Calculated properties

We ran LAK on r2SCAN geometries on an O atom (bonded to 1 Ga and 2 Zn; 3.34 Å from the defect) at interstitial H (charge -1; as a hydroxyl; nearest metals In at 2.5 Å, Zn at 2.7 Å, Zn at 2.7 Å, In at 3.6 Å and Ga at 3.6 Å) in low-density non-crystalline InGaZnO4 (mass density 4.75 g/cm³) (remark: such values missed their lab check; a learned potential made the glass; metals trap two of the electrons, and in HSE06 such forms are almost never as stable as charge +1) and found that its ¹⁷O NMR quadrupolar coupling parameter C_Q is -3.82 MHz.
We ran r2SCAN on a complex of an O vacancy and C replacing Al in α-aluminium oxide [R-3c, No. 167] (total spin moment of 1 μB in the +2 charge state and 0 μB in the +1 charge state) (remark: one charge is never the lowest (negative U); a lower electronic state was found; such values missed their lab check) and found that its energy released on relaxing charge state +2 from the equilibrium geometry of charge state +1 to its own is 2.04 eV and its energy released on relaxing charge state +1 from the equilibrium geometry of charge state +2 to its own is 3.22 eV.
We ran r2SCAN on HSE06 geometries on a complex of Zr replacing Al and Sc replacing Al in wurtzite aluminum nitride (charge 0, spin 1/2, about C1 symmetry, nucleus: Al with 4 N at 1.88 to 1.89 Å, 3.2 Å from the atom with the most spin) (remark: the isotropic part lacks core polarization) and found that its isotropic ²⁷Al HFCC is 17.2 MHz and its axial part b of the aluminum-27 hyperfine interaction (A∥ = A_iso + 2b) is 0.80 MHz.
We ran r2SCAN+rVV10 on the reaction Si-O + NH3 → Si-NH2 + H-O of one molecule with one Si-O bond in amorphous CaMgSi2O6 (at one 1.6 Å bond picked as typical, with the attacked Si bonded to 4 O, and the leaving O to 1 Si, 1 Mg and 1 Ca at angles of 118° and 144° to the bond, at the transition state) (remark: a learned potential made the glass; other bonds change too; leaves out any barrier to the bond's final parting) and found that its imaginary vibrational frequency with the remaining glass atoms frozen is 150 cm^-1, its internuclear distance r between the attacked silicon and the leaving oxygen is 1.65 Å, its d(Si–N) between the attacked atom and the N from the molecule is 2.38 Å, its d(N_molecule–H_transferred) is 1.67 Å and its distance d(O–H) between the leaving and transferred atoms is 0.99 Å.
We ran r2SCAN ΔSCF on r2SCAN+rVV10 geometries on a Zr atom (in C9H17N2Zr; bonded to 2 N and 5 C, and to Si of the surface) of the adsorbed product of the step Si-H* + ZrCp(NMe2)3 → Si-Zr(C5H5)(NMe2)2* + HNMe2 on Si(100)-(2×1):H with H–Si–Si–H dimers (at a coverage of 0.85/nm²) (remark: not checked against measurements; the product may have lower forms; less sure for a transition metal in a compound) and found that its ΔBE Zr 3d5/2 vs. isolated ZrCp(NMe2)3 molecule (Zr bonded to 3 N and 5 C) is -0.21 eV, its initial-state part of the Zr 3d5/2 shift (relative to Zr bonded to 3 N and 5 C in gaseous ZrCp(NMe2)3) is 1.23 eV and its final-state (screening) part of the Zr 3d5/2 shift (relative to Zr bonded to 3 N and 5 C in gaseous ZrCp(NMe2)3) is -1.44 eV.
We ran r2SCAN on Ru at the Σ7 twist grain boundary on the (111) plane of fcc Cu (solute at the Cu site with the most free volume, 1 atom per 1.16 nm²) (remark: this method missed its lab check) and found that its segregation energy from substitutional solution in bulk copper (negative when the solute is bound) is 0.11 eV.
We ran r2SCAN on an In atom (bonded to 6 O; 3.40 Å from the defect) at an O vacancy (charge 0; the missing O was bonded to 2 In and 1 Ga; nearest metals Ga at 1.5 Å, In at 1.9 Å, In at 2.4 Å, In at 3.2 Å and Ga at 3.3 Å) in a-In-Ga-O (cation ratio In:Ga = 2:1) (remark: such values missed their lab check, which had only other elements; a learned potential made the glass; the sign means little, as η is near 1) and found that its ¹¹⁵In quadrupolar coupling constant C_Q is -154 MHz and its asymmetry parameter η of the electric field gradient tensor is 0.94.
When a Si vacancy near the SiO2/Si0.75Ge0.25(001) interface (Si0.75Ge0.25 strained to Si) (3.5 Å deep in Si0.75Ge0.25 from interface 1, site coordinated by 1 Ge and 3 Si) is calculated with HSE06 (remark: one site in one model; a nearby site is lower; a lower state of another sort isn't counted; includes a wider rearrangement of the stack; not converged with the cell's size; this method missed its lab check), the E_t − E_v (0/-1), Si0.75Ge0.25 is 0.43 eV, the E_C − E_t (0/-1, Si0.75Ge0.25) is 0.49 eV, the E(0/-1) − E_V, with E_V of amorphous SiO2 is 4.16 eV, the E_CBM(a-SiO2) − ε(0/-1) is 3.31 eV, the E_t − E_v (-1/-2), Si0.75Ge0.25 is 0.75 eV and the E_C − E_t (-1/-2, Si0.75Ge0.25) is 0.17 eV.
We ran HSE06 on r2SCAN geometries on an O atom (bonded to 3 In; 3.83 Å from the defect) at an O vacancy holding one H (charge -1; as H on metal; the missing O was bonded to 3 In; nearest metals In at 1.7 Å, In at 1.9 Å, In at 2.3 Å, Zn at 3.0 Å and In at 3.8 Å) in amorphous In-Zn oxide (In:Zn = 5:1) (remark: such values missed their lab check; a learned potential made the glass; it may ionize in a larger cell; metals trap two of the electrons, and in HSE06 such forms are almost never as stable as charge +1) and found that its ¹⁷O NMR quadrupolar coupling parameter C_Q is 3.27 MHz.
When BaZrO3 in the perovskite structure with 1 vacant Zr site and 2 vacant O sites for every 8 formula units (configuration: lowest-energy found, stress: none, space group: Pm, axes: pseudocubic (a ≤ b ≤ c)) is calculated with LDA (remark: the same calculation in r2SCAN+rVV10 missed its lab check; the cell is polar, so this may be a frozen ferroelectric's response), the frequency of the soft mode polarized along a is 53 cm^-1, the soft-mode frequency along the b axis is 47 cm^-1, the soft TO mode frequency for E ∥ c is 199 cm^-1, the a-axis soft-mode contribution normalized to the a-axis ionic dielectric constant is 0.40, the soft-mode fraction of the ionic dielectric tensor component ε_ion,bb is 0.33 and the soft-mode fraction of the ionic dielectric tensor component ε_ion,cc is 0.40.
When the gas-phase dissociative ionization e⁻ + VCpF → VCp + F⁺ + 2 e⁻ is calculated with ωB97M-V//ωB97X-D3(BJ) (remark: not checked against measurements), the thermochemical reaction threshold ΔE(0 K) is 24.13 eV.
We ran RPBE//rev-vdW-DF2 on the reaction Cu(hfac)2* → Cu(hfac)* + hfac* on Al/Cu-terminated θ-CuAl2(101) (hfac: hexafluoroacetylacetonate) (remark: this method puts whole depositions too far uphill; a bond is so stretched that an adsorbate may be little more than its pieces; the surface itself rearranges) and found that its reaction energy at infinite separation of the adsorbed species is -0.45 eV.
We ran DD-PBE0 on HSE06 geometries on a complex of an Y vacancy and Zr replacing Y in cubic yttrium(III) oxide (charge -1, spin 1/2, on the Y site with 6 O at a mean 2.28 Å and the Y site with 6 O at a mean 2.28 Å, about C1 symmetry, nucleus: Y with 6 O at 2.11 to 2.40 Å, 2.4 Å from the atom with the most spin) (remark: this charge is never the stable one; the isotropic part lacks core polarization) and found that its ⁸⁹Y isotropic hyperfine coupling constant is 5.14 MHz and its ⁸⁹Y uniaxial hyperfine constant (A∥ − a_iso)/2 is -0.70 MHz.
When Si on Hf's site next to W on Hf's site in monoclinic HfO2 [P21/c] (net spin 1 μB at charge +3 and 0 μB at charge +2) is calculated with HISS (remark: the same atoms are lower as another defect; such values missed their lab check), the energy released on relaxing charge state +3 from the equilibrium geometry of charge state +2 to its own is 1.33 eV, the dimensionless Huang–Rhys coupling constant S for the defect relaxing in charge state +3 from its charge +2 geometry is 42, the ħω_eff, charge state q = +3, along the +3/+2 configuration coordinate is 28 meV, the energy released on relaxing charge state +2 from the equilibrium geometry of charge state +3 to its own is 1.54 eV, the dimensionless Huang–Rhys coupling constant S for the defect relaxing in charge state +2 from its charge +3 geometry is 45 and the ħω_eff, charge state q = +2, along the +3/+2 configuration coordinate is 30 meV.
We ran optB88-vdW//rev-vdW-DF2 on H2 on Al-terminated RuAl(100) with 14.9 preadsorbed Al atoms per nm² (periodic surface cell of 1.07 square nanometres) (remark: the same calculation in rev-vdW-DF2 missed its lab check on clean surfaces; the layer is metastable) and found that its adsorption energy E_ads (negative = bound) is -0.07 eV and its E_ads − E_ads(clean surface), positive if weaker is -0.01 eV.
When interstitial O at the threading edge (a-type) dislocation in SiC [P63mc] (4H polytype, Burgers vector 1/3⟨11-20⟩, line along [0001], glide plane (1-100), lowest core structure found, one defect per 10.1 Å of line) is calculated with HSE06 on r2SCAN geometries (remark: not checked against measurements), the equilibrium charge state q at the dislocation core for E_F = E_VBM + E_g/2 is 1 e, the equilibrium charge state q in the bulk for E_F = E_VBM + E_g/2 is 0.00 e, the +2/+1 charge-state transition energy at the dislocation core, referenced to the bulk valence band edge is 1.15 eV, the +1/0 charge-state transition energy at the dislocation core, referenced to the bulk valence band edge is 1.75 eV and the (0/-2) transition level above the bulk valence band maximum for the defect in bulk material is 2.49 eV.
We ran PBEsol on HSE06 geometries on Ca on Ga's site next to Fe on Ga's site in beta-Ga2O3 [C2/m] (charge +1, spin 3/2, on the Ga site with 6 O at a mean 2.00 Å and the Ga site with 6 O at a mean 2.00 Å, about C1 symmetry, nucleus: O with 1 Fe at 1.91 Å and 3 Ga at 1.91 to 2.25 Å, 1.91 Å from the atom with the most spin) (remark: the ground state is unsure) and found that its ¹⁷O isotropic hyperfine coupling constant is -1.41 MHz, its ¹⁷O dipolar hyperfine coupling T (A∥ = a_iso + 2T) is 2.55 MHz, its e²qQ/h for ¹⁷O is -4.48 MHz and its ∫(ρ↑ − ρ↓) dV over the atom's Voronoi cell is -0.014 electrons.
We ran r2SCAN on an O atom (bonded to 2 In and 1 Ga; 2.90 Å from the defect) at an O vacancy (charge 0; the missing O was bonded to 1 In, 1 Ga and 2 Zn; nearest metals Ga at 1.7 Å, Zn at 2.0 Å, In at 2.4 Å, Zn at 2.5 Å and Ga at 3.2 Å) in non-crystalline In–Ga–Zn oxide with [In]:[Ga]:[Zn] = 3:2:1 (remark: not checked against measurements; a learned potential made the glass; with the core hole its sign may differ) and found that its O 1s binding energy shift without final-state effects, relative to the O average in the defect-free film is -0.35 eV and its initial-state O 1s core-level shift (CLS) from the same atom's binding energy in the pristine structure is 0.13 eV.
We ran r2SCAN on an In atom (bonded to 5 O; 3.78 Å from the defect) at an O vacancy (charge +2; the missing O was bonded to 1 Ga and 3 Zn; nearest metals Zn at 2.2 Å, Ga at 2.2 Å, Zn at 2.2 Å, Zn at 2.6 Å and Ga at 3.2 Å) in non-crystalline In–Ga–Zn oxide with [In]:[Ga]:[Zn] = 2:1:3 (remark: such values missed their lab check, which had only other elements; a learned potential made the glass; includes a lasting rearrangement of the glass) and found that its ¹¹⁵In quadrupolar coupling constant C_Q is -154 MHz and its asymmetry parameter η of the electric field gradient tensor is 0.53.
We ran r2SCAN on As substituting for N at an undissociated screw dislocation in cubic boron nitride [F-43m, No. 216] (b = 1/2⟨110⟩, line direction ⟨110⟩, lowest-energy core structure found, one defect per 10.2 Å of line) and found that its nearest-neighbor distance of As at the dislocation core, charge state 0 is 1.78 Å, its Löwdin charge on As at the dislocation core in charge state 0 is 0.68 e, its lowest-energy site to core center distance (q = 0) is 2.5 Å and its Voronoi excess volume, before segregation, of its most favourable core site at charge 0 is 4.9 %.
When the second intermediate in the aqueous cleavage of the Si-O bond of Si(OSiH3)(OH)2-OH (a cluster model of SiO2) by HF with HCl (3 further explicit waters, etchant at 1 mol/L, its parts already together, associative path; at this point: adduct) is calculated with ωB97M-V/SMD//B3LYP-D4, the Wiberg bond index of the Si–O bond to the leaving group is 0.41, the IAO-derived charge of the silicon center is 1.93 e, the IAO partial charge of the leaving oxygen atom is -0.71 e and the Wiberg bond index (WBI) for the new Si-F bond is 0.51.
We ran PBEsol on the band of the bend of OH bonded to Si (mixed with the Si-O stretch of OH bonded to Si; motion of the slab's own bonds; 5 modes per cell) at the reacting site after the step Sn-O-H* + HfCl4 → Sn-O-HfCl3* + HCl (earlier: SnCl4 binds at O-H and loses Cl as HCl, then H2O replaces the grafted group's Cl with OH, releasing HCl (three times)) on α-cristobalite SiO2(101) with 4.9 single silanols per nm² (1.6 nm² cell) (remark: such values missed their lab check in r2SCAN+rVV10; the product may have lower forms) and found that its intensity-weighted average harmonic wavenumber is 882 cm^-1.
We ran r2SCAN with a full core hole on an O atom (neighbours Ga at 1.90 Å (which has 5 O), Ga at 2.01 Å (5 O), In at 2.17 Å (6 O), Ga at 2.19 Å (5 O); 2.4 Å from the defect) at an O vacancy (charge +2; the missing O was bonded to 1 In and 2 Ga; nearest metals In at 2.1 Å, Ga at 2.3 Å, Ga at 2.5 Å, Ga at 2.6 Å and Ga at 3.5 Å) in amorphous In-Ga-Zn oxide (In:Ga:Zn = 2:3:1) (1 eV broadening, energy scale calibrated to ZnO's measured peak) (remark: not checked against measurements; a learned potential made the glass) and found that its maximum cross-section σ_max of the 1st of 2 O K-edge absorption peaks is 1.37 Mb and its cross section at the 2nd of 2 maxima in the O K-edge NEXAFS is 0.89 Mb.
When a complex of O replacing N and Hf replacing Si in β-silicon nitride (charge 0, spin 1/2, on the N site with 3 Si at a mean 1.73 Å, about Cs symmetry, nucleus: Si with 1 O at 1.70 Å and 3 N at 1.70 to 1.71 Å, 3.29 Å from the atom with the most spin) is calculated with r2SCAN on HSE06 geometries (remark: this charge is never the stable one; the isotropic part lacks core polarization), the ²⁹Si isotropic hyperfine coupling constant is -9.97 MHz and the A_dip(²⁹Si) (A∥ = A_iso + 2A_dip) is -0.89 MHz.